Calculations on an O atom (bonded to 1 In, 2 Ga and 1 Zn; to 1 In and 2 Ga without the defect; 2.71 Å from the defect) at an O vacancy holding one H (charge -1; as H on metal; the missing O was bonded to 2 In and 2 Zn; nearest metals Zn at 1.6 Å, Zn at 2.2 Å, In at 2.3 Å, In at 2.6 Å and Zn at 3.1 Å) in amorphous InGaZnO4 with r²SCAN (remark: such values missed their lab check; a learned potential made the glass; it may ionize in a larger cell; metals trap two of the electrons, and in HSE06 such forms are almost never as stable as charge +1; includes a lasting rearrangement of the glass) yield a quadrupole coupling C_Q of ¹⁷O of 3.65 MHz and a field-gradient asymmetry η of 0.36.
With HSE06 on r2SCAN geometries, we obtain for an O atom (bonded to 1 In, 1 Ga and 2 Zn; 3.06 Å from the defect) at an O vacancy (charge 0; the missing O was bonded to 1 In and 3 Ga; nearest metals In at 1.8 Å, Ga at 2.0 Å, Ga at 2.3 Å, Ga at 2.3 Å and Zn at 3.5 Å) in amorphous In-Ga-Zn oxide (In:Ga:Zn = 2:3:1) (remark: such values missed their lab check; a learned potential made the glass) a quadrupole coupling C_Q of ¹⁷O of -3.03 MHz.